First-principles data

Within DFT-r2SCAN, Fe₃Co (P4/mmm, No. 123) (remark: metallic, and in good metals electrons carry most of the heat) is found to have an electronic thermal conductivity at 300 K from the Wiedemann–Franz law (PBEsol) of 140 W m⁻¹ K⁻¹, a Pugh ratio (K/G) of 1.87, a speed of sound (longitudinal) of 6.44 km s⁻¹, a shear wave velocity of 3.60 km s⁻¹, a mean sound speed of 4.00 km s⁻¹, a characteristic Debye temperature Θ of 529 K and a κ_L,min of 1.5 W m⁻¹ K⁻¹. Zr₂Ag₄Zn₃ (Fmmm, No. 69) was studied in DFT-r2SCAN (remark: elastically unstable), where its elastic stiffness C11 equals 219 GPa, its elastic stiffness C12 equals 72.4 GPa, its elastic stiffness C13 equals 65.3 GPa, its elastic stiffness C22 equals 207 GPa, its elastic stiffness C23 equals 89.2 GPa and its elastic stiffness C33 equals 207 GPa. Within DFT-r2SCAN, Ca₃Rh₂P₃ (Cmcm, No. 63) is found to have an EFG V_zz (Rh) of 8.28 ×10²¹ V/m² and a Rh quadrupolar asymmetry parameter η_Q of 0.06. BaPtGaAl₂ (I4mm, No. 107) was studied in DFT-r2SCAN, where its Ba 5d partial density of states at the Fermi level per eV per Ba atom equals 0.44, its Pt 5d partial density of states at the Fermi level per eV per Pt atom equals 0.21, its Ga 4s partial density of states at the Fermi level per eV per Ga atom equals 0.032, its Ga 4p partial density of states at the Fermi level per eV per Ga atom equals 0.40 and its Al 3p partial density of states at the Fermi level per eV per Al atom equals 0.34. Ba3In7Sn4 (C2/m) was studied in DFT-r2SCAN, where its formation energy equals -0.5 eV/atom. La₂(SO₄)₃ (R3̄c, No. 167) was studied in DFT-r2SCAN, where its NN S–O separation equals 1.47 Å and its NN La–O separation equals 2.39 Å. Y2RuSi2 (P4/mbm) was studied in DFT-r2SCAN, where its calculated VBM–CBM gap equals 0.0 eV. Within r2SCAN+rVV10, CsGdZnTe₃ (Cmcm, No. 63) is found to have a bulk modulus of 22 GPa. Within DFT-HSE06, K₃TlCo₂F₉ (P3̄m1, No. 164) is found to have a calculated minimum vertical gap between the valence and conduction bands of 1.31 eV and a calculated band gap including spin-orbit coupling of 0.98 eV. Within DFT-r2SCAN, In₃Sn₂ (Immm, No. 71) is found to have a shortest In–In bond length of 3.13 Å and a NN In–Sn separation of 3.20 Å. ScZr₃Pd₁₂ (P4/mmm, No. 123) was studied in DFT-r2SCAN, where its unscreened plasma energy of the conduction electrons equals 3.15 eV, its minimum unscreened plasma energy over polarizations equals 2.81 eV, its energy of the lowest-lying plasmon equals 9.30 eV, its onset of interband transitions equals 0.50 eV, its solar energy absorption of an opaque layer equals 44 % and its daylight transmission at 10 nm thickness equals 7 %. Sr₂Pt₃Si₅ (Ibam, No. 72) was studied in DFT-r2SCAN, where its atomic volume equals 18 Å³/atom. Nb3Rh2Pt (P4/mmm) was studied in DFT-r2SCAN, where its intensity reflection coefficient at 450 nm equals 58 %, its intensity reflection coefficient at 550 nm equals 64 %, its intensity reflection coefficient at 633 nm equals 63 % and its intensity reflection coefficient at 650 nm equals 63 %. Within DFT-r2SCAN, ScZr₂TiO (P4/mmm, No. 123) is found to have a net spin moment of 0.0 μB/atom. RbNF6 (R-3) was studied in DFT-r2SCAN, where its calculated VBM–CBM gap equals 2.7 eV. Within DFT-r2SCAN, FeNi₉Pt₂ (P4/mmm, No. 123) is found to have an average Bader charge of Fe of 0.52 e, an average Bader charge of Ni of 0.10 e and an average Bader charge of Pt of -0.69 e.